We ran DFT-PBE on tetragonal ordered Sc0.6Ga0.4N (#139) (on the lattice of Sc3In2N5) and found that its mean distance to the nearest neighbour is 2.258 Å and its mean distance from the Ga site to its 6 nearest neighbours is 2.289 Å. When tetragonal Ba2 O6 Ti1 Zr1 (#123) (+2% uniaxial strain along [100], other dimensions held) is calculated with DFT-r2SCAN, the mean distance to the nearest neighbour is 2.196 Å, the shortest distance from Ti to its first shell of neighbours is 1.998 Å and the longest distance from Ti to its first shell of neighbours is 2.062 Å. When TiWAl2 (Pmmm) (+4.5% shear strain between [001] and [010]) is calculated with DFT-r2SCAN, the mean distance to the nearest neighbour is 2.708 Å, the shortest distance from Ti to its first shell of neighbours is 2.731 Å and the longest distance from Ti to its first shell of neighbours is 2.893 Å. We ran DFT-PBEsol on orthorhombic Hg2 Se2 Sn1 Te1 (#44) (on the lattice of Pb2SnSe2Te) and found that its mean distance to the nearest neighbour is 2.918 Å and its mean distance from the Hg site to its 6 nearest neighbours is 3.106 Å. We ran DFT-PBEsol on hexagonal Co3 Ge2 Si1 W3 (#189) (on the lattice of Ti3Co3Ge2Si) and found that its mean distance to the nearest neighbour is 2.397 Å and its mean distance from the W site to its 15 nearest neighbours is 2.834 Å. We ran DFT-PBE on Ba3SrO4 (Pm-3m) (+4.5% uniaxial strain along [001], other dimensions held) and found that its mean distance to the nearest neighbour is 2.742 Å, its shortest distance from O to its first shell of neighbours is 2.742 Å and its longest distance from O to its first shell of neighbours is 2.866 Å. When cubic Co2 Fe1 Ge1 (#225) (on the lattice of FeCo2In) is calculated with DFT-PBEsol, the mean distance to the nearest neighbour is 2.550 Å and the mean distance from the Ge site to its 8 nearest neighbours is 2.550 Å. When trigonal As1 Ga3 P1 Sb1 (#156) (on the lattice of Al3PAsSb) is calculated with DFT-PBE, the mean distance to the nearest neighbour is 2.471 Å and the mean distance from the Ga site to its 4 nearest neighbours is 2.524 Å. We ran DFT-PBE on hexagonal Au6 C1 Te1 (#187) (remark: doubtful) and found that its mean distance to the nearest neighbour is 2.494 Å. We ran DFT-PBEsol on orthorhombic ordered In0.625Ga0.375 (#47) (+6.75% shear strain between [001] and [010]) and found that its mean distance to the nearest neighbour is 3.036 Å, its shortest distance from Ga to its first shell of neighbours is 3.006 Å and its longest distance from Ga to its first shell of neighbours is 3.460 Å. When rhombohedral Hf1 La2 O6 Pb1 (#148) (+3% biaxial strain in the (0001) plane, other dimensions held) is calculated with DFT-PBE, the mean distance to the nearest neighbour is 2.240 Å, the shortest distance from O to its first shell of neighbours is 2.127 Å and the longest distance from O to its first shell of neighbours is 2.127 Å. We ran DFT-PBEsol on tetragonal N5 Nb1 Ti4 (#139) (on the lattice of Hf4NbN5) and found that its mean distance to the nearest neighbour is 2.197 Å and its mean distance from the Ti site to its 6 nearest neighbours is 2.233 Å. We ran DFT-PBE on trigonal C1 N1 Ta1 Zr1 (#156) (-1.5% biaxial strain in the (0001) plane, other dimensions held) and found that its mean distance to the nearest neighbour is 2.222 Å, its shortest distance from Zr to its first shell of neighbours is 2.266 Å and its longest distance from Zr to its first shell of neighbours is 2.308 Å. When monoclinic Bi2 S1 Sb2 Se3 Te2 (#6) (+0.75% shear strain between [100] and [010]) is calculated with PBE+D3(BJ), the mean distance to the nearest neighbour is 2.847 Å, the shortest distance from Se to its first shell of neighbours is 2.810 Å and the longest distance from Se to its first shell of neighbours is 2.886 Å. We ran DFT-PBEsol on a 2D sheet of Nb1 S2 and found that its mean distance to the nearest neighbour is 2.461 Å, its height between the outermost atoms is 3.082 Å, its lattice constant a is 3.323 Å and its mean distance from the Nb site to its 8 nearest neighbours is 2.676 Å. When InSbOF5 (C2/m) (+6.75% shear strain between [001] and [010]) is calculated with DFT-PBEsol, the mean distance to the nearest neighbour is 1.981 Å, the shortest distance from F to its first shell of neighbours is 1.903 Å and the longest distance from F to its first shell of neighbours is 2.211 Å.